DFT results

Sn3Sr2Ge in #44 by DFT-r2SCAN → electron occupation of the 5s subshell per tin atom 1.5, barycentre of the filled part of the Sn 5s band referenced to the Fermi energy -7.27 eV, electron occupation of the 5p subshell per tin atom 3.1, barycentre of the filled part of the Sn 5p band referenced to the Fermi energy -2.51 eV, electron occupation of the 4s subshell per germanium atom 1.6, barycentre of the filled part of the Ge 4s band referenced to the Fermi energy -8.36 eV
PbKPS4 in #62 by r2SCAN+rVV10 → elastic stiffness C44 4.4 GPa, elastic stiffness C55 1.5 GPa, elastic stiffness C66 13.6 GPa